First-principles data

O_i near the a-HfO2/a-In3GaZn2O8 interface, 1.8 Å into the amorphous In3GaZn2O8 from interface 1, bonded to 1 Hf + 1 In + 1 O at charge +2, bonded to 2 Hf + 1 Zn at charge -2 by HISS (remark: one site in one model; a metastable level in HSE06; the glass itself may hold the carrier; its depth differs with its charge; the same calculation in HSE06 missed its lab check) -> transition level above valence band of amorphous In3GaZn2O8 (0/-1) 2.56 eV
Al(C2H5)2(EtCp) adsorbed on Al/Ni-terminated NiAl(110) by rev-vdW-DF2 (remark: a bond is so stretched that an adsorbate may be little more than its pieces; some starts fell apart, so it may be short-lived) -> shortest bond from adsorbate Al to surface Ni 2.39 Å, shortest bond from adsorbate Al to surface Al 2.92 Å, shortest bond from adsorbate C to surface Al 2.49 Å, shortest bond from adsorbate C to surface Ni 2.09 Å, longest Al-C bond length within the adsorbate 2.02 Å, longest C-C bond length within the adsorbate 1.54 Å
zinc-blende InAs (space group F-43m), interstitial Ti by HSE06 (remark: a lower state may be missing; a charge may not be stable; this method missed its lab check on levels) -> zero phonon line (hole capture at charge +2) 0.23 eV
a-InGaZnO4 at a low density of 5.24 g/cm³, Zn atom (bonded to 4 O; 2.57 Å from the defect) at interstitial H (charge +1; as a hydroxyl; nearest metals Ga at 2.3 Å, Zn at 2.6 Å, Zn at 2.8 Å, Ga at 3.3 Å and In at 3.5 Å) by HSE06 on r2SCAN geometries (remark: such values missed their lab check; a learned potential made the glass) -> quadrupole coupling C_Q of ⁶⁷Zn 13.2 MHz